Computed values

formula  system  theory  remark  result
clean Ru(0001) surface  reaction Ru(chd)(CO)3 → Ru(chd)(CO)2* + CO* (Ru(chd)(CO)3 = tricarbonyl(1,3-cyclohexadiene)ruthenium) at a full inhibitor layer of butanal (bound by butanal → C4H7O* + ½ H2; 3.8 per nm²), less one molecule per cell,, 1.57 nm² supercell  r2SCAN+rVV10  the inhibitors move aside, over an unknown barrier  Bader partial charge on the reacting C atom in the transition-state structure 0.59 e
clean Mo(110) surface  reaction Mo(cht)(CO)3 → Mo(cht)(CO)2* + CO* (Mo(cht)(CO)3 = tricarbonyl(cycloheptatriene)molybdenum) at a full inhibitor layer of bis(dimethylamino)dimethylsilane (bound by SiMe2(NMe2)2 → SiC6H17N2* + ½ H2; 2.0 per nm²), 1.54 nm² supercell  r2SCAN+rVV10  the inhibitors move aside, over an unknown barrier  Bader partial charge on the reacting C atom in the transition-state structure -0.06 e
clean W(110) surface  reaction Ru(tmm)(CO)3 → C7H5O3Ru* + H* (by C-H scission; Ru(tmm)(CO)3 = tricarbonyl(trimethylenemethane)ruthenium) at a full inhibitor layer of aniline (bound by aniline → C6H6N* + ½ H2; 2.0 per nm²), less one molecule per cell,, 1.48 nm² supercell  r2SCAN+rVV10  -  Bader partial charge on the reacting C atom in the transition-state structure -0.60 e; Bader partial charge on the reacting H atom in the transition-state structure -0.17 e
clean Cu(111) surface  reaction [C4H6O2]H* + RuO4 → [C4H6O2]ORuO2(OH)* at a full inhibitor layer of butanoic acid (bound by nPrCOOH → C4H7O2* + ½ H2; 6.1 per nm²), 1.48 nm² supercell  r2SCAN+rVV10  an unconfirmed saddle  Bader partial charge on the reacting C atom in the transition-state structure -0.09 e; Bader partial charge on the reacting H atom in the transition-state structure 0.45 e
α-cristobalite SiO2(101) with 4.9 Q3 silanols (single Si-OH) per nm²  reaction O-AlMe2* + O → O-AlMe(CH2)* + OH (hydrogen abstraction by a radical; following O-H* + AlMe3 → O-AlMe2* + CH4; the grafted Al is bonded to one O and one OH of the surface), 1.63 nm² surface cell  r2SCAN+rVV10  -  q_Bader of the reacting C atom at the TS -0.67 e; q_Bader of the reacting H atom at the TS 0.12 e; q_Bader of the reacting O atom at the TS -0.30 e